Calculated properties

When non-crystalline 49.4ZnO–17.6Ga2O3–32.9SnO2 (mol%) is calculated with r2SCAN+rVV10 (remark: a learned potential made the glass), the k_min(300 K) in the Cahill-Pohl model is 0.98 W m-1 K-1, the Cahill-Pohl minimum thermal conductivity at high temperature is 1.1 W m-1 K-1, the longitudinal sound speed cL is 5.21 km/s and the transverse sound velocity vt is 2.69 km/s. We ran r2SCAN+rVV10 on non-crystalline 25In2O3–42.5SnO2–32.5SiO2 (mol%) (remark: a learned potential made the glass) and found that its k_min(300 K) in the Cahill-Pohl model is 0.95 W m-1 K-1, its Cahill-Pohl minimum thermal conductivity at high temperature is 1.1 W m-1 K-1, its longitudinal sound speed cL is 5.21 km/s and its transverse sound velocity vt is 2.66 km/s. When non-crystalline Hf0.82Zr0.1La0.08O0.94N0.68 is calculated with r2SCAN+rVV10 (remark: a learned potential made the glass), the k_min(300 K) in the Cahill-Pohl model is 0.90 W m-1 K-1, the Cahill-Pohl minimum thermal conductivity at high temperature is 1.0 W m-1 K-1, the longitudinal sound speed cL is 4.93 km/s and the transverse sound velocity vt is 2.56 km/s. We ran r2SCAN+rVV10 on amorphous Si57Hf29Pb14 oxide (remark: a learned potential made the glass) and found that its k_min(300 K) in the Cahill-Pohl model is 0.78 W m-1 K-1, its Cahill-Pohl minimum thermal conductivity at high temperature is 0.84 W m-1 K-1, its longitudinal sound speed cL is 4.15 km/s and its transverse sound velocity vt is 2.43 km/s. We ran r2SCAN+rVV10 on non-crystalline 42In2O3–26.1Ga2O3–31.9WO3 (mol%) (remark: a learned potential made the glass) and found that its k_min(300 K) in the Cahill-Pohl model is 0.82 W m-1 K-1, its Cahill-Pohl minimum thermal conductivity at high temperature is 0.90 W m-1 K-1, its longitudinal sound speed cL is 4.45 km/s and its transverse sound velocity vt is 2.29 km/s. When non-crystalline Sb10Se90 is calculated with r2SCAN+rVV10 (remark: a learned potential made the glass; its conductivities tend to be high), the k_min(300 K) in the Cahill-Pohl model is 0.23 W m-1 K-1, the Cahill-Pohl minimum thermal conductivity at high temperature is 0.23 W m-1 K-1, the longitudinal sound speed cL is 2.00 km/s and the transverse sound velocity vt is 1.07 km/s. We ran r2SCAN+rVV10 on non-crystalline B68H27N5 (1.881 g/cc) (remark: a learned potential made the glass; the alloy has partly unmixed) and found that its k_min(300 K) in the Cahill-Pohl model is 1.9 W m-1 K-1, its Cahill-Pohl minimum thermal conductivity at high temperature is 3.4 W m-1 K-1, its longitudinal sound speed cL is 10.5 km/s and its transverse sound velocity vt is 6.38 km/s. We ran r2SCAN+rVV10 on non-crystalline 84.4HfO2–15.6Lu2O3 (mol%) (remark: a learned potential made the glass) and found that its k_min(300 K) in the Cahill-Pohl model is 0.86 W m-1 K-1, its Cahill-Pohl minimum thermal conductivity at high temperature is 0.94 W m-1 K-1, its longitudinal sound speed cL is 4.50 km/s and its transverse sound velocity vt is 2.39 km/s. We ran r2SCAN+rVV10 on non-crystalline 47.1La2O3–42.6MgO–10.3SiO2 (mol%) (remark: a learned potential made the glass) and found that its k_min(300 K) in the Cahill-Pohl model is 0.78 W m-1 K-1, its Cahill-Pohl minimum thermal conductivity at high temperature is 0.85 W m-1 K-1, its longitudinal sound speed cL is 4.75 km/s and its transverse sound velocity vt is 2.35 km/s. We ran r2SCAN+rVV10 on amorphous Sn79Zn21 oxide (remark: a learned potential made the glass) and found that its k_min(300 K) in the Cahill-Pohl model is 0.96 W m-1 K-1, its Cahill-Pohl minimum thermal conductivity at high temperature is 1.1 W m-1 K-1, its longitudinal sound speed cL is 5.23 km/s and its transverse sound velocity vt is 2.69 km/s. When amorphous Hf90Al10 oxynitride with 14% N is calculated with r2SCAN+rVV10 (remark: a learned potential made the glass), the k_min(300 K) in the Cahill-Pohl model is 0.90 W m-1 K-1, the Cahill-Pohl minimum thermal conductivity at high temperature is 1.0 W m-1 K-1, the longitudinal sound speed cL is 4.64 km/s and the transverse sound velocity vt is 2.47 km/s. We ran r2SCAN+rVV10 on amorphous As29Ge28Te23Se20 (remark: a learned potential made the glass; its conductivities tend to be high) and found that its k_min(300 K) in the Cahill-Pohl model is 0.30 W m-1 K-1, its Cahill-Pohl minimum thermal conductivity at high temperature is 0.31 W m-1 K-1, its longitudinal sound speed cL is 2.51 km/s and its transverse sound velocity vt is 1.37 km/s. When non-crystalline Si0.54Al0.24Y0.22O1.332N0.292 is calculated with r2SCAN+rVV10 (remark: a learned potential made the glass), the k_min(300 K) in the Cahill-Pohl model is 1.1 W m-1 K-1, the Cahill-Pohl minimum thermal conductivity at high temperature is 1.4 W m-1 K-1, the longitudinal sound speed cL is 6.35 km/s and the transverse sound velocity vt is 3.57 km/s. We ran r2SCAN+rVV10 on non-crystalline Hf0.52Al0.48O0.704N0.704 (remark: a learned potential made the glass) and found that its k_min(300 K) in the Cahill-Pohl model is 1.1 W m-1 K-1, its Cahill-Pohl minimum thermal conductivity at high temperature is 1.2 W m-1 K-1, its longitudinal sound speed cL is 5.54 km/s and its transverse sound velocity vt is 2.95 km/s. We ran r2SCAN+rVV10 on non-crystalline B77C12Si6N5 (1.938 g/cc) (remark: a learned potential made the glass) and found that its k_min(300 K) in the Cahill-Pohl model is 1.7 W m-1 K-1, its Cahill-Pohl minimum thermal conductivity at high temperature is 2.8 W m-1 K-1, its longitudinal sound speed cL is 10.6 km/s and its transverse sound velocity vt is 6.64 km/s. When non-crystalline 72.6HfO2–27.4Al2O3 (mol%) is calculated with r2SCAN+rVV10 (remark: a learned potential made the glass), the k_min(300 K) in the Cahill-Pohl model is 1.1 W m-1 K-1, the Cahill-Pohl minimum thermal conductivity at high temperature is 1.2 W m-1 K-1, the longitudinal sound speed cL is 5.46 km/s and the transverse sound velocity vt is 2.82 km/s. When non-crystalline 52.8TiO2–34.8SiO2–12.4Nb2O5 (mol%) is calculated with r2SCAN+rVV10 (remark: a learned potential made the glass), the k_min(300 K) in the Cahill-Pohl model is 0.99 W m-1 K-1, the Cahill-Pohl minimum thermal conductivity at high temperature is 1.1 W m-1 K-1, the longitudinal sound speed cL is 5.32 km/s and the transverse sound velocity vt is 3.01 km/s. We ran r2SCAN+rVV10 on non-crystalline 41.5ZnO–32.7SnO2–13.2In2O3–12.6Ga2O3 (mol%) (remark: a learned potential made the glass) and found that its k_min(300 K) in the Cahill-Pohl model is 0.93 W m-1 K-1, its Cahill-Pohl minimum thermal conductivity at high temperature is 1.0 W m-1 K-1, its longitudinal sound speed cL is 5.07 km/s and its transverse sound velocity vt is 2.55 km/s. When non-crystalline 47.1In2O3–26.5SnO2–19.1ZnO–7.4SiO2 (mol%) is calculated with r2SCAN+rVV10 (remark: a learned potential made the glass), the k_min(300 K) in the Cahill-Pohl model is 0.94 W m-1 K-1, the Cahill-Pohl minimum thermal conductivity at high temperature is 1.1 W m-1 K-1, the longitudinal sound speed cL is 5.18 km/s and the transverse sound velocity vt is 2.62 km/s. We ran r2SCAN+rVV10 on non-crystalline Sb50Se50 (remark: a learned potential made the glass; its conductivities tend to be high) and found that its k_min(300 K) in the Cahill-Pohl model is 0.27 W m-1 K-1, its Cahill-Pohl minimum thermal conductivity at high temperature is 0.27 W m-1 K-1, its longitudinal sound speed cL is 2.31 km/s and its transverse sound velocity vt is 1.24 km/s. We ran r2SCAN+rVV10 on non-crystalline Ge30Sb21S49 (remark: a learned potential made the glass; its conductivities tend to be high) and found that its k_min(300 K) in the Cahill-Pohl model is 0.38 W m-1 K-1, its Cahill-Pohl minimum thermal conductivity at high temperature is 0.39 W m-1 K-1, its longitudinal sound speed cL is 2.92 km/s and its transverse sound velocity vt is 1.65 km/s. We ran r2SCAN+rVV10 on non-crystalline Sb43Ge11Se25Te21 (remark: a learned potential made the glass; its conductivities tend to be high) and found that its k_min(300 K) in the Cahill-Pohl model is 0.27 W m-1 K-1, its Cahill-Pohl minimum thermal conductivity at high temperature is 0.28 W m-1 K-1, its longitudinal sound speed cL is 2.40 km/s and its transverse sound velocity vt is 1.30 km/s. We ran r2SCAN+rVV10 on non-crystalline N49Si46B5 (2.811 g/cc) (remark: a learned potential made the glass) and found that its k_min(300 K) in the Cahill-Pohl model is 1.5 W m-1 K-1, its Cahill-Pohl minimum thermal conductivity at high temperature is 2.2 W m-1 K-1, its longitudinal sound speed cL is 9.63 km/s and its transverse sound velocity vt is 5.67 km/s. We ran r2SCAN+rVV10 on amorphous Si50H27N13B10 at 1.971 g/cm³ (remark: a learned potential made the glass) and found that its k_min(300 K) in the Cahill-Pohl model is 1.1 W m-1 K-1, its Cahill-Pohl minimum thermal conductivity at high temperature is 1.4 W m-1 K-1, its longitudinal sound speed cL is 6.77 km/s and its transverse sound velocity vt is 3.98 km/s.